{"formula": "(0001) plane of graphite", "case": "one impact of a neutral 42 eV Ar atom, incident along the normal, aimed at a point 0.1 Å from the highest C atom, on a line that passes 0.10 Å from C at the top and 1.36 Å from C at the top, slab at 0 K, depths below the host's highest atom, negative above it", "xc": "r²SCAN molecular dynamics", "remark": "one trajectory, not a mean", "change in potential energy ΔU at t = 0.9 fs [eV]": -0.03, "change in potential energy ΔU at t = 5.5 fs [eV]": 0.20, "change in potential energy ΔU at t = 10.1 fs [eV]": 2.29, "change in potential energy ΔU at t = 15 fs [eV]": 10.87, "change in potential energy ΔU at t = 19.8 fs [eV]": 20.26, "change in potential energy ΔU at t = 22.3 fs [eV]": 20.20}
{"formula": "C54 titanium disilicide", "case": "Nb–vacancy pair moving on the Ti sublattice, path: the lowest for long-range travel", "xc": "DFT (PBEsol)", "remark": "a rival form or path lies close; not checked against measurements", "activation volume for migration (positive when the barrier increases with pressure) [Å³]": 8.7, "dE_m/dε for in-plane biaxial strain, (001) plane (ε > 0 in tension) [meV/%]": -119, "strain derivative of the migration barrier for uniaxial stress along [100] (tensile strain positive) [meV/%]": -26}
{"formula": "the Ni vacancy on Ni/Si-terminated δ-Ni2Si(101)", "case": "ideal cut, lowest-energy termination", "xc": "PBEsol + transition-state theory with r²SCAN vibrations", "remark": "the same calculation in r2SCAN missed its lab check on pure metals' adatoms", "log10 of the defect diffusivity along [010] in cm²/s at 300 °C": -7.9, "log10 surface mass diffusivity δD [cm³/s], stoichiometric crystal, [010] direction, 100 °C": -24.8, "log10 surface mass diffusivity δD [cm³/s], stoichiometric crystal, [010] direction, 300 °C": -19.6, "log10 surface mass diffusivity δD [cm³/s], stoichiometric crystal, [010] direction, 400 °C": -18.2}
{"formula": "baddeleyite (zirconium(IV) oxide)", "case": "substitutional Cl impurity at the O site neighboring an O-site vacancy (Cl_O–V_O), charge -2, spin 1/2, on the O site with 4 Zr at a mean 2.21 Å and the O site with 3 Zr at a mean 2.09 Å, about C1 symmetry, nucleus: Zr with 6 O at 2.10 to 2.30 Å, with the most spin", "xc": "r²SCAN on HSE06 geometries", "Voronoi spin population of the atom [electrons]": 0.211}
{"formula": "an O vacancy holding two H in amorphous In-Ga-Zn oxide (In:Ga:Zn = 2:1:3)", "case": "mean over sites", "xc": "HSE06 (relaxed in HSE06)", "remark": "a learned potential made the glass; not checked against measurements; the RPA puts such levels lower in energy", "E_CBM - E(0/2+) [eV]": -0.70, "CTL (+2/0) depth from the CBM, including any downhill hop at each charge [eV]": -0.68}
{"formula": "monoclinic hafnium(IV) oxide", "case": "substitutional S impurity at the O site (S_O), O site with Hf coordination number 3 and average bond distance 2.08 Å, supercell moment 0 μB for charge +6, 1 μB for charge +5, metastable atomic arrangement for charge +5", "xc": "HSE06 hybrid DFT", "remark": "it has rearranged away from the named sites; the same atoms are lower as another defect; one charge is never the lowest (negative U); an unsure charge correction; such energies were too low in their lab check", "vertical photoluminescence energy for electron capture at charge +6 [eV]": 1.27, "vertical defect-to-conduction-band transition energy, initial charge +5 [eV]": 5.59}
{"formula": "gas-phase protolysis Ta((CH3)3CN)(N(CH3)2)3 + HCl → Ta((CH3)3CN)(N(CH3)2)2Cl + HN(CH3)2", "xc": "r²SCAN-D4//ωB97X-D3(BJ)", "remark": "the same calculation in ωB97M-V missed its lab check on transition metals' reaction enthalpies", "molar reaction enthalpy Δ_rH at T = 298 K [kJ/mol]": -95.9}
{"formula": "diamond cubic elemental silicon", "sg": "Fd-3m, No. 227", "case": "interstitial O (O_i), most stable geometry for each charge state", "xc": "HSE06 hybrid DFT", "P_min (q = 0), lowest principal value of the elastic dipole tensor P_ij (P > 0 for expansion) [eV]": 2.6, "middle principal value of the elastic dipole tensor P_ij at q = 0 (positive = expands the crystal) [eV]": 2.6, "P_1 in the 0 charge state (elastic dipole principal values ordered P_1 ≥ P_2 ≥ P_3, positive for dilatation of the crystal) [eV]": 17.9}
{"formula": "gas-phase dissociative electron attachment e⁻ + Zr(MeCp) → Zr + MeCp⁻", "xc": "ωB97M-V//ωB97X-D3(BJ)", "remark": "not checked against measurements; a ground state's spin is unsure; an atom's spin-orbit lowering may be too small", "thermodynamic threshold (T = 0 K) [eV]": 2.28}
{"formula": "amorphous 5:1:3 indium-gallium-zinc oxide", "case": "O atom (neighbours In at 2.11 Å (which has 5 O), In at 2.15 Å (6 O), In at 2.31 Å (6 O)), quenched, defect-free, sample ID 1", "xc": "r²SCAN ΔSCF", "remark": "not checked against measurements; a learned potential made the glass", "O 1s BE shift vs. mean O BE of the defect-free film [eV]": -0.57}
{"formula": "PF3⁺ + Au + 2e⁻ fragmentation channel of gas-phase Au(PF3) under electron ionization", "xc": "B2GP-PLYP-D3(BJ)//ωB97X-D3(BJ)", "remark": "not checked against measurements", "thermodynamic threshold (T = 0 K) [eV]": 12.05}
{"formula": "reaction Co(iPr-amd)* + H* → Co* + HiPr-amd* on Si-terminated CoSi2(111)", "case": "HiPr-amd: N,N'-diisopropylacetamidine, iPr-amd: N,N'-diisopropylacetamidinate", "xc": "optB88-vdW//rev-vdW-DF2", "remark": "the same calculation in rev-vdW-DF2 missed its lab check; the saddle is only one stage's, and another may be higher; DFT didn't follow the whole path", "energy barrier measured from the isolated adsorbed reactants [eV]": 1.03}